| crystal | system | functional | remark | result |
|---|---|---|---|---|
| N on O's site in amorphous InGaZnO4 | at an O site originally bonded to Ga at 1.86 Å, Zn at 1.97 Å, In at 2.21 Å, Fermi level at the conduction band minimum, against ½N2 and ½O2 | HSE06 (relaxed in HSE06) | a learned potential made the glass; not checked against measurements, and a related check on crystals missed; one site in one model | ΔEf (charge +1) 5.23 eV; ΔEf (charge 0) 4.76 eV; ΔEf (charge -1) 3.76 eV |
| isolated neutral Si–Cu atom pair | lowest electronic state found | scalar-relativistic r2SCAN | - | E(next) − E(lowest) for the electron configurations found at R = 0.35 Å 0.88 eV; E(next) − E(lowest) for the electron configurations found at R = 0.45 Å 0.92 eV; E(next) − E(lowest) for the electron configurations found at R = 0.7 Å 0.13 eV; E(next) − E(lowest) for the electron configurations found at R = 0.8 Å 0.70 eV; E(next) − E(lowest) for the electron configurations found at R = 1.2 Å 0.83 eV; E(next) − E(lowest) for the electron configurations found at R = 1.3 Å 0.49 eV |